First-principles data

SnPt3Ca2 (R-3m, rhombohedral) was studied in DFT (PBEsol), where its elastic modulus C33 equals 223.7 GPa, its elastic modulus C44 equals 36.96 GPa, its ħω_p (directional average) equals 5.057 eV, its free-carrier plasma energy in the ab plane equals 3.949 eV, its intraband plasma frequency ω_p (E ∥ c) equals 6.747 eV and its direction-averaged ρλ equals 12.78 10⁻¹⁶ Ω m². Within HSE06 hybrid DFT, Y2HfAs3 (P-3m1) is found to have an elastic modulus C33 of 165.1 GPa, an elastic modulus C44 of 84.54 GPa, a Poisson's ratio (Voigt–Reuss–Hill average) of 0.223, a longitudinal wave velocity of the polycrystalline aggregate of 5.111 km s⁻¹, a speed of sound (shear waves, polycrystal) of 3.050 km s⁻¹ and an elastic-constant Debye temperature T_D of 355.5 K. Within DFT (PBEsol), Au2Pd3Mg (P-3m1, trigonal) is found to have an elastic modulus C33 of 313.7 GPa, an elastic modulus C44 of 32.18 GPa, a Poisson's ratio (Voigt–Reuss–Hill average) of 0.399, a longitudinal wave velocity of the polycrystalline aggregate of 3.976 km s⁻¹, a speed of sound (shear waves, polycrystal) of 1.629 km s⁻¹ and an elastic-constant Debye temperature T_D of 219.4 K. Within DFT (PBEsol), FePdPt2 (P4/mmm) is found to have an elastic modulus C33 of 303.1 GPa, an elastic modulus C44 of 109.9 GPa, a max. atomic spin moment m_s of 3.250 Bohr magnetons, a Poisson's ratio (Voigt–Reuss–Hill average) of 0.337, a longitudinal wave velocity of the polycrystalline aggregate of 4.682 km s⁻¹ and a speed of sound (shear waves, polycrystal) of 2.322 km s⁻¹. Mg2PH (R-3m, rhombohedral) was studied in DFT (PBEsol), where its elastic modulus C33 equals 100.4 GPa, its elastic modulus C44 equals 11.34 GPa, its Poisson's ratio (Voigt–Reuss–Hill average) equals 0.295, its longitudinal wave velocity of the polycrystalline aggregate equals 6.841 km s⁻¹, its speed of sound (shear waves, polycrystal) equals 3.691 km s⁻¹ and its elastic-constant Debye temperature T_D equals 449.5 K. Within DFT (PBEsol), Al2Ir (P-62m, hexagonal) is found to have an elastic modulus C33 of 277.1 GPa, an elastic modulus C44 of 68.71 GPa, a Poisson's ratio (Voigt–Reuss–Hill average) of 0.308, a longitudinal wave velocity of the polycrystalline aggregate of 5.542 km s⁻¹, a speed of sound (shear waves, polycrystal) of 2.916 km s⁻¹ and an elastic-constant Debye temperature T_D of 399.1 K. SrAuPtSi2 (I-4m2) was studied in DFT (PBEsol), where its elastic modulus C33 equals 177.0 GPa, its elastic modulus C44 equals 58.56 GPa, its ħω_p (directional average) equals 5.329 eV, its free-carrier plasma energy in the ab plane equals 5.273 eV, its intraband plasma frequency ω_p (E ∥ c) equals 5.438 eV and its direction-averaged ρλ equals 12.67 10⁻¹⁶ Ω m². Within DFT (PBEsol), LuTiAl6 (P-6m2) is found to have an elastic modulus C33 of 156.1 GPa, an elastic modulus C44 of 67.65 GPa, a Poisson's ratio (Voigt–Reuss–Hill average) of 0.244, a longitudinal wave velocity of the polycrystalline aggregate of 6.027 km s⁻¹, a speed of sound (shear waves, polycrystal) of 3.507 km s⁻¹ and an elastic-constant Debye temperature T_D of 453.1 K. HgPb3S4 (P4/mmm, tetragonal) was studied in vdW-DF, where its elastic modulus C33 equals 108.4 GPa, its elastic modulus C44 equals 17.14 GPa, its Poisson's ratio (Voigt–Reuss–Hill average) equals 0.273, its longitudinal wave velocity of the polycrystalline aggregate equals 3.362 km s⁻¹, its speed of sound (shear waves, polycrystal) equals 1.880 km s⁻¹ and its elastic-constant Debye temperature T_D equals 205.8 K. Ga2Cu2S5 (P-3m1, trigonal) was studied in rVV10, where its elastic modulus C33 equals 68.59 GPa, its elastic modulus C44 equals 11.55 GPa and its Poisson's ratio (Voigt–Reuss–Hill average) equals 0.320. AlGaTa4C2 (P-6m2, hexagonal) was studied in DFT (PBEsol), where its elastic modulus C33 equals 339.9 GPa, its elastic modulus C44 equals 159.4 GPa, its Poisson's ratio (Voigt–Reuss–Hill average) equals 0.242, its longitudinal wave velocity of the polycrystalline aggregate equals 5.513 km s⁻¹, its speed of sound (shear waves, polycrystal) equals 3.215 km s⁻¹ and its elastic-constant Debye temperature T_D equals 440.1 K. WTa3N4 (P-6m2, hexagonal) was studied in HSE06 hybrid DFT, where its elastic modulus C33 equals 869.3 GPa, its elastic modulus C44 equals 215.5 GPa, its maximum zone-centre vibrational frequency of the computational cell equals 630.8 cm-1, its Poisson's ratio (Voigt–Reuss–Hill average) equals 0.243, its longitudinal wave velocity of the polycrystalline aggregate equals 6.735 km s⁻¹ and its speed of sound (shear waves, polycrystal) equals 3.922 km s⁻¹. Within BEEF-vdW, CaBaPF (P4/nmm, tetragonal) is found to have an elastic modulus C33 of 43.01 GPa, an elastic modulus C44 of 6.93 GPa, a Poisson's ratio (Voigt–Reuss–Hill average) of 0.328, a longitudinal wave velocity of the polycrystalline aggregate of 3.808 km s⁻¹, a speed of sound (shear waves, polycrystal) of 1.926 km s⁻¹ and an elastic-constant Debye temperature T_D of 215.3 K. Within HSE06 hybrid DFT, RhIrScSi2 (I-4m2, tetragonal) is found to have an elastic modulus C33 of 339.5 GPa, an elastic modulus C44 of 83.85 GPa, a Poisson's ratio (Voigt–Reuss–Hill average) of 0.277, a longitudinal wave velocity of the polycrystalline aggregate of 6.194 km s⁻¹, a speed of sound (shear waves, polycrystal) of 3.443 km s⁻¹ and an elastic-constant Debye temperature T_D of 459.1 K. Within DFT (PBEsol), Sn4NiIr (P4/mmm, tetragonal) is found to have an elastic modulus C33 of 176.0 GPa, an elastic modulus C44 of 39.34 GPa, a Poisson's ratio (Voigt–Reuss–Hill average) of 0.336, a longitudinal wave velocity of the polycrystalline aggregate of 4.112 km s⁻¹, a speed of sound (shear waves, polycrystal) of 2.042 km s⁻¹ and an elastic-constant Debye temperature T_D of 249.2 K. Within DFT (PBEsol), Ti2PtAl3 (P3m1) is found to have an elastic modulus C33 of 275.6 GPa, an elastic modulus C44 of 44.01 GPa, a Poisson's ratio (Voigt–Reuss–Hill average) of 0.344, a longitudinal wave velocity of the polycrystalline aggregate of 5.248 km s⁻¹, a speed of sound (shear waves, polycrystal) of 2.559 km s⁻¹ and an elastic-constant Debye temperature T_D of 339.9 K. Sr4SbAs (P4/mmm, tetragonal) was studied in HSE06 hybrid DFT, where its elastic modulus C33 equals 70.42 GPa, its elastic modulus C44 equals 12.39 GPa, its Poisson's ratio (Voigt–Reuss–Hill average) equals 0.265, its longitudinal wave velocity of the polycrystalline aggregate equals 3.687 km s⁻¹, its speed of sound (shear waves, polycrystal) equals 2.085 km s⁻¹ and its elastic-constant Debye temperature T_D equals 207.1 K. Ga2AgNaS4 (I-4, tetragonal) was studied in DFT (PBEsol), where its elastic modulus C33 equals 55.46 GPa, its elastic modulus C44 equals 22.66 GPa, its Poisson's ratio (Voigt–Reuss–Hill average) equals 0.368, its longitudinal wave velocity of the polycrystalline aggregate equals 4.492 km s⁻¹, its speed of sound (shear waves, polycrystal) equals 2.051 km s⁻¹ and its elastic-constant Debye temperature T_D equals 246.1 K. ZrAg5O3 (P31m) was studied in DFT (PBEsol), where its elastic modulus C33 equals 166.0 GPa, its elastic modulus C44 equals 2.58 GPa and its Poisson's ratio (Voigt–Reuss–Hill average) equals 0.455. NbMoSSe3 (P3m1) was studied in rVV10, where its elastic modulus C33 equals 57.73 GPa, its elastic modulus C44 equals 9.40 GPa and its Poisson's ratio (Voigt–Reuss–Hill average) equals 0.281. Ti2YN3 (P-3m1, trigonal) was studied in HSE06 hybrid DFT, where its elastic modulus C33 equals 474.1 GPa, its elastic modulus C44 equals 181.1 GPa, its Poisson's ratio (Voigt–Reuss–Hill average) equals 0.237, its longitudinal wave velocity of the polycrystalline aggregate equals 8.930 km s⁻¹, its speed of sound (shear waves, polycrystal) equals 5.243 km s⁻¹ and its elastic-constant Debye temperature T_D equals 784.2 K. Within DFT (PBEsol), ZrLiNaF6 (P312, trigonal) is found to have an elastic modulus C33 of 36.65 GPa, an elastic modulus C44 of 16.06 GPa, a Poisson's ratio (Voigt–Reuss–Hill average) of 0.276, a longitudinal wave velocity of the polycrystalline aggregate of 4.037 km s⁻¹, a speed of sound (shear waves, polycrystal) of 2.246 km s⁻¹ and an elastic-constant Debye temperature T_D of 312.5 K. Within DFT (PBEsol), RuZnAs (P4/nmm, tetragonal) is found to have an elastic modulus C33 of 256.4 GPa, an elastic modulus C44 of 41.18 GPa, a ħω_p (directional average) of 4.436 eV, a free-carrier plasma energy in the ab plane of 4.603 eV, an intraband plasma frequency ω_p (E ∥ c) of 4.082 eV and a direction-averaged ρλ of 13.67 10⁻¹⁶ Ω m². ZnTiZr4 (P4/mmm, tetragonal) was studied in DFT (PBEsol), where its elastic modulus C33 equals 132.8 GPa, its elastic modulus C44 equals 44.77 GPa, its Poisson's ratio (Voigt–Reuss–Hill average) equals 0.354, its longitudinal wave velocity of the polycrystalline aggregate equals 4.703 km s⁻¹, its speed of sound (shear waves, polycrystal) equals 2.237 km s⁻¹ and its elastic-constant Debye temperature T_D equals 276.5 K. Within r2SCAN meta-GGA, NbSi4C5 (I-4m2) is found to have an elastic modulus C33 of 369.8 GPa, an elastic modulus C44 of 124.9 GPa, a Poisson's ratio (Voigt–Reuss–Hill average) of 0.265, a longitudinal wave velocity of the polycrystalline aggregate of 9.733 km s⁻¹, a speed of sound (shear waves, polycrystal) of 5.505 km s⁻¹ and an elastic-constant Debye temperature T_D of 816.7 K. Within rVV10, ZrSnSeTe3 (P3m1) is found to have an elastic modulus C33 of 34.13 GPa, an elastic modulus C44 of 1.22 GPa and a Poisson's ratio (Voigt–Reuss–Hill average) of 0.426. Within HSE06 hybrid DFT, MgZnSr4 (P4/mmm, tetragonal) is found to have an elastic modulus C33 of 23.13 GPa, an elastic modulus C44 of 11.86 GPa, a Poisson's ratio (Voigt–Reuss–Hill average) of 0.246, a longitudinal wave velocity of the polycrystalline aggregate of 3.185 km s⁻¹, a speed of sound (shear waves, polycrystal) of 1.848 km s⁻¹ and an elastic-constant Debye temperature T_D of 177.0 K. Within DFT (PBEsol), Al3NiMo2 (R-3m, rhombohedral) is found to have an elastic modulus C33 of 421.4 GPa, an elastic modulus C44 of 124.3 GPa, a Poisson's ratio (Voigt–Reuss–Hill average) of 0.222, a longitudinal wave velocity of the polycrystalline aggregate of 7.324 km s⁻¹, a speed of sound (shear waves, polycrystal) of 4.377 km s⁻¹ and an elastic-constant Debye temperature T_D of 604.0 K. Within DFT (PBEsol), InPt2Ti2Sb (I-42d, tetragonal) is found to have an elastic modulus C33 of 207.8 GPa, an elastic modulus C44 of 65.01 GPa, a Poisson's ratio (Voigt–Reuss–Hill average) of 0.330, a longitudinal wave velocity of the polycrystalline aggregate of 4.663 km s⁻¹, a speed of sound (shear waves, polycrystal) of 2.347 km s⁻¹ and an elastic-constant Debye temperature T_D of 291.3 K. Zn2Lu2AsSbO2 (P4mm, tetragonal) was studied in DFT (PBEsol), where its elastic modulus C33 equals 119.5 GPa, its elastic modulus C44 equals 18.56 GPa, its Poisson's ratio (Voigt–Reuss–Hill average) equals 0.316, its longitudinal wave velocity of the polycrystalline aggregate equals 3.839 km s⁻¹, its speed of sound (shear waves, polycrystal) equals 1.992 km s⁻¹ and its elastic-constant Debye temperature T_D equals 257.1 K. Sc2As (P4/nmm) was studied in HSE06 hybrid DFT, where its elastic modulus C33 equals 223.2 GPa, its elastic modulus C44 equals 61.08 GPa, its Poisson's ratio (Voigt–Reuss–Hill average) equals 0.213, its longitudinal wave velocity of the polycrystalline aggregate equals 6.190 km s⁻¹, its speed of sound (shear waves, polycrystal) equals 3.736 km s⁻¹ and its elastic-constant Debye temperature T_D equals 454.8 K. InLa2CaS (P4/mmm, tetragonal) was studied in DFT (PBEsol), where its elastic modulus C33 equals 105.9 GPa, its elastic modulus C44 equals 18.72 GPa, its Poisson's ratio (Voigt–Reuss–Hill average) equals 0.266, its longitudinal wave velocity of the polycrystalline aggregate equals 4.239 km s⁻¹, its speed of sound (shear waves, polycrystal) equals 2.393 km s⁻¹ and its elastic-constant Debye temperature T_D equals 251.8 K.